| Formula | Symmetry | System | Functional | Remark | Result | experiment |
|---|---|---|---|---|---|---|
| C16H12N2O8PtS4 | P-1 | at 2 GPa | TM | doubtful | hole mass (harmonic mean over directions) 9.002 m_e | - |
| ordered Al0.625Ga0.375N | C222, no. 21 | uniaxial strain ε = +1.5% along [100] | mBJ | doubtful | hole mass (harmonic mean over directions) 0.652 m_e | - |
| Sn2Cd2MgS5 | R-3m, no. 166 | - | DFT-LDA | doubtful: the gap is so narrow that the bands may be inverted | hole mass (harmonic mean over directions) 0.376 m_e | - |
| PbHg2Zn3Se6 | Pmm2 | - | r²SCAN | - | hole mass (harmonic mean over directions) 0.913 m_e; median energy of the optical transitions 4.307 eV | - |
| LiScO2 | R-3m | - | mTASK | - | hole mass (harmonic mean over directions) 1.230 m_e | - |
| GaB2P3 | Imm2, no. 44 | - | GGA-PBEsol | - | hole mass (harmonic mean over directions) 0.276 m_e; shear modulus (Hill average) 104.5 GPa; Young's modulus (Hill average) 248.3 GPa; Poisson's ratio (Hill average) 0.188; Vickers hardness (empirical estimate) 15.78 GPa | - |
| PtNi3Ti3As4 | Cm, no. 8 | - | GGA-PBEsol | - | hole mass (harmonic mean over directions) 1.300 m_e | - |
| stannous selenide | P21/m, no. 11 | ε = -3% along [100], all other strain components zero | rVV10 | doubtful: the gap is so narrow that the bands may be inverted | hole mass (harmonic mean over directions) 0.095 m_e | unstrained SnSe (orthorhombic, Pnma): hole mass = 0.15 m_e (density-of-states) |
| C10H4Br2N4S4 | P21/c, no. 14 | - | rVV10 | - | hole mass (harmonic mean over directions) 1.170 m_e | - |
| Be2Zn3S3Te2 | R3m | - | r²SCAN | - | hole mass (harmonic mean over directions) 0.320 m_e | - |
| SnMnF6 | P-1, no. 2 | - | HSE | doubtful | hole mass (harmonic mean over directions) 2.062 m_e | - |
| SnBa2Te3 | C2/c, no. 15 | - | DFT-LDA | doubtful | hole mass (harmonic mean over directions) 0.975 m_e | - |
| SnHfO4 | P-4m2, no. 115 | P = 12 GPa | MS2 | - | hole mass (harmonic mean over directions) 1.331 m_e | - |
| HfZr3S6Se2 | R-3m | - | r²SCAN | - | hole mass (harmonic mean over directions) 0.484 m_e; shear modulus (Hill average) 29.60 GPa; Young's modulus (Hill average) 72.68 GPa; elastic constant C11 83.19 GPa; elastic constant C12 23.50 GPa | - |
| Sn2GeS6 | R-3, no. 148 | - | TASK | - | hole mass (harmonic mean over directions) 1.446 m_e | - |
| ordered MgGeS1.5Se0.5 | R-3m, no. 166 | - | r²SCAN | - | hole mass (harmonic mean over directions) 0.335 m_e | - |
| Cu2InAlO4 | P2/m | - | DFT-LDA | - | hole mass (harmonic mean over directions) 1.100 m_e | - |
| C6H7FO3 | P1, no. 1 | - | r2SCAN+D3(BJ) | doubtful | hole mass (harmonic mean over directions) 8.361 m_e | - |
| PbMg2H6 | P-31m, no. 162 | - | GGA-PBEsol | - | hole mass (harmonic mean over directions) 0.354 m_e; shear modulus (Hill average) 19.89 GPa; Young's modulus (Hill average) 51.47 GPa; elastic constant C11 76.32 GPa; elastic constant C12 32.67 GPa | - |
| Al2CuS3I | Cm, no. 8 | - | mBJ | doubtful | hole mass (harmonic mean over directions) 2.514 m_e | - |
| Be2BO3H | R-3c, no. 167 | - | r2SCAN+rVV10 | - | hole mass (harmonic mean over directions) 1.450 m_e | - |
| Rh3IrZr4As4 | P-43m, no. 215 | - | r²SCAN | - | hole mass (harmonic mean over directions) 0.319 m_e; shear modulus (Hill average) 64.72 GPa; Young's modulus (Hill average) 171.4 GPa; elastic constant C11 231.7 GPa; elastic constant C12 128.3 GPa | - |
| C7H6N4O | P-1, no. 2 | - | rVV10 | doubtful | hole mass (harmonic mean over directions) 4.402 m_e | - |
| sodium metatantalate | Pm-3m, no. 221 | in the NaUO3 lattice | r²SCAN | doubtful | hole mass (harmonic mean over directions) 1.902 m_e | - |